Computed values

DFT-HSE06 gives a C–H defect pair (C_Si–H_i) in β-Si3N4 (overall spin moment 1 μB when the defect charge is 0, 0 μB when it is -1, metastable arrangement when it is 0) (remark: it has rearranged away from the named sites; one charge is never the lowest (negative U)) a ΔQ (0/-1) of 1.04 amu^½ Å and a peak atomic displacement for the 0/-1 charge-state pair of 0.11 Å. transition-state theory on PBE0-D3(BJ) gives the gas-phase reaction La(NiPr2)3 → LaH(NiPr2)2 + iPrN=CMe2 (remark: not checked against measurements; the saddle lies below the separated products) a log10 of the high-pressure-limit rate constant in s⁻¹ at 200 °C of 0.5, a log10 of the high-pressure-limit rate constant in s⁻¹ at 300 °C of 4.2 and a log10 of the high-pressure-limit rate constant in s⁻¹ at 400 °C of 5.6. r²SCAN with semicore states gives an O atom (bonded to 2 In, 1 Ga and 1 Zn at 1.90 to 2.23 Å) in a-InGaZnO4 obtained at a quenching rate of 270 K ps⁻¹ (quenched, defect-free, sample ID 1) (remark: such values missed their lab check; a learned potential made the glass) a NQCC C_Q for ¹⁷O of 2.22 MHz. harmonic transition-state theory on optB88-vdW//rev-vdW-DF2 predicts that the reaction HF* + O* → OH* + F* on Rh(211) (remark: the same calculation in rev-vdW-DF2 missed its lab check on barriers) has a log10 of the backward rate constant in site⁻¹ s⁻¹ at 300 °C and unit coverages of 6.8. PBE0-D3(BJ) predicts that the gas-phase reaction BMe2(iPr) → BMe2 + iPr has an interatomic distance from boron to the carbon atom of the leaving ligand in the reactant of 1.578 Å, a total Mayer-Wiberg bond order to the leaving ligand of 0.97, a relaxed force constant of the dissociating bond of 347 N/m, an atoms-in-molecules (AIM) charge on the leaving ligand in the reactant of -0.66 e and an electronic dissociation energy to unrelaxed fragments of 448 kJ mol⁻¹. DFT-PBEsol predicts that Ca/Hf co-substituted wurtzite GaN with cation-site fractions of 16.7% Ca and 16.7% Hf (relaxed lattice parameters and positions (zero stress), one Ga32Ca8Hf8N48 SQS, no configurational averaging) (remark: not checked against measurements) has a cell parameter a of 3.349 Å and a c-axis lattice constant of 5.290 Å. DFT-r2SCAN predicts that an O atom (neighbours In at 2.05 Å (which has 3 O), In at 2.14 Å (5 O), In at 2.18 Å (6 O); 3.24 Å from the defect) at an O vacancy (charge +1; the missing O was bonded to 2 In and 2 Zn; nearest metals In at 1.9 Å, Zn at 2.1 Å, In at 2.4 Å, Zn at 2.5 Å and Zn at 3.5 Å) in amorphous InGaZnO_x (In/Ga/Zn molar ratio 2/1/3) (remark: a learned potential made the glass; this form is never the stable one in HSE06) has a s-projected atomic spin population (PAW sphere) of 0.004 electrons and a p-electron spin moment of the atom within its PAW sphere of 0.056 electrons. PBEsol molecular dynamics gives one impact of a neutral 50 eV Ar atom on Cu(111) without adsorbates (incident along the normal, on a line that passes 0.71 Å from Cu at the top and 1.90 Å from Cu at the top, slab at 0 K) (remark: not checked against measurements; one trajectory, not a mean) a number of the slab's bonds left broken (between the atoms that remain, after relaxing) of 10 and a number of new bonds in the slab (between the atoms that remain, after relaxing) of 5.